crystal; symmetry; system; theory; remark; defect formation enthalpy ΔHf [eV]
Ti₂P; P-62m; neutral Ti antisite on the P site (site 1 of 2), P-rich environment, 27 atoms per supercell; LDA; doubtful: it includes the strain energy of another functional's geometry; 6.10
GeSiO4; P-421m; neutral O vacancy (next to 2 Ge and 1 Si), 24-atom cell, from the pure elements; MACE-MPA-0 (machine-learned potential); -; 4.87
Al₂BAs₃; P3m1; neutral As antisite on the Al site (site 1 of 2), supercell size: 24 atoms, reference: pure elements; r2SCAN; doubtful: it includes the strain energy of another functional's geometry; 2.57
SnGe₃S₂Se₂; Pm; neutral S self-interstitial, supercell size: 32 atoms, reference: pure elements; rVV10; -; 0.80